GdLaO3 in P3m1, #156 by DFT (PBEsol) → formation energy -3.5 eV per atom
TmFe2SiGe in I4mm, #107, 1 + 1 superlattice by PET-OMat-S (machine-learned potential) → formation energy -0.6 eV per atom
AlGaN2 in P3m1, 3 + 3 superlattice by DFT (PBEsol) → volume 11 Å³ per atom
CsSnClI2 in Pmmm, #47 by DFT (PBE) → hole mass (harmonic mean over directions) 0.339 m_e
Ta2Nb2Si3Ge in Pm, #6 by MACE-MPA-0 (machine-learned potential) (remark: doubtful: it relaxed to a cell whose proportions differ from the given one's by over 8%) → volume 16 Å³ per atom
VAsBr, sheet, two layers, turned 180°, As over V by PBE+D3(BJ) → density of states within about 0.2 eV of the Fermi level 0.612 states/eV per atom, spin polarisation near the Fermi level -22.10 %, largest spin moment on one atom 0.753 μB, binding energy of the two layers 0.563 J/m²
PdPtSi2 in P21/m, #11, 1 + 1 superlattice by PET-MAD-S 1.6 (machine-learned potential) → shear modulus (Hill average) 69.27 GPa, Young's modulus (Hill average) 181.1 GPa, highest zone-centre vibration of the computed cell 381.4 cm⁻¹, Poisson's ratio (Hill average) 0.307, longitudinal speed of sound in a polycrystal 5.004 km/s, transverse speed of sound in a polycrystal 2.642 km/s
CuPd in P4/mmm, #123, 3 + 3 superlattice by DFT (PBE) → density 10.32 g/cm³, mean distance to the nearest neighbour 2.596 Å, lattice constant a 2.759 Å, lattice constant c 10.78 Å, mean distance from Pd to its 12 nearest neighbours 2.757 Å, mean distance from Cu to its 12 nearest neighbours 2.623 Å
ScInGa2O6 in P-3m1, #164, 1 + 1 superlattice by MACE-MPA-0 (machine-learned potential) → formation energy -2.4 eV per atom
VMoSSeTe2 in P3m1, 1 + 1 superlattice by PBE+D3(BJ) → density of states within about 0.4 eV of the Fermi level 0.342 states/eV per atom, spin polarisation near the Fermi level -23.76 %, largest spin moment on one atom 0.700 μB
Ga2TeSe, 2D form, two layers, parallel, Te over Se by DFT-LDA (remark: doubtful) → ionization energy 5.6 eV
InSe (indium monoselenide), 2D form, two layers, turned 180°, Se over a hollow by PBE+D3(BJ) → ionization energy 5.6 eV
SiSSe, sheet by PET-OMAD-S+D3(BJ) (machine-learned potential) → formation energy -0.5 eV per atom
Zr2CN in P-6m2, #187 by DFT (PBEsol) → formation energy -1.3 eV per atom
Zn4TeSSe2 in P3m1, 3 + 3 superlattice by DFT (r2SCAN) → volume 23 Å³ per atom
Mg6O4SeS in P-3m1, 2 + 2 superlattice by DFT (PBE) → density of states within about 0.4 eV of the Fermi level 0.044 states/eV per atom